Calculated properties

With harmonic transition-state theory on r2SCAN+rVV10//rev-vdW-DF2, we obtain for the surface step CH$_{3}$C(O)$_{2}$CHC(CH)O* + O* → CH$_{3}$C(O)$_{2}$CHC(C)O* + OH* on the (10$\bar{1}$1) face of ruthenium (remark: the same calculation in rev-vdW-DF2 missed its lab check on barriers) a log10(k$_{f}$/s⁻¹) at 200 °C, per site at unit coverages of -3.5, a log10(k$_{f}$/s⁻¹) at 300 °C, per site at unit coverages of -0.6, a log10(k$_{f}$/s⁻¹) at 400 °C, per site at unit coverages of 1.5 and a log10 of the reverse rate constant in s⁻¹ at 300 °C, per site at unit coverages of -1.4. Calculations on the reaction MoH(EtCp)2* → MoH(EtCp)* + (EtCp)* on Mo(110) with harmonic transition-state theory on r2SCAN+rVV10//rev-vdW-DF2 (remark: the same calculation in rev-vdW-DF2 missed its lab check on barriers) yield a log10(k$_{1}$/s⁻¹), forward step, T = 200 °C of 9.3, a log10(k$_{1}$/s⁻¹), forward step, T = 300 °C of 10.0, a log10(k$_{1}$/s⁻¹), forward step, T = 400 °C of 10.4 and a log10 of the reverse rate constant in s⁻¹ at 300 °C, per site at unit coverages of 6.8.